Simulation summary

Compound & Space group & Theory & Shortest distance from Os to its first shell of neighbours [Å] & Longest distance from Os to its first shell of neighbours [Å] \\
\hline
MnOsSi$_{2}$ & No. 4 & DFT (PBEsol) & 2.370 & 2.866 \\